When the reaction ZrCl4 → ZrCl3* + Cl* (dissociative adsorption) on clean buckled-dimer Ge(100)-p(2×2) (A = 1.28 nm² per surface cell) is calculated with r²SCAN+rVV10, the Zr-Ge distance at the transition state (a bond that the reaction forms) is 2.68 Å, the Cl-Ge distance at the transition state (a bond that the reaction forms) is 2.23 Å, the Zr-Cl distance at the transition state (a bond that the reaction breaks) is 3.73 Å and the lower bound on the transition state's imaginary frequency is 35 cm-1.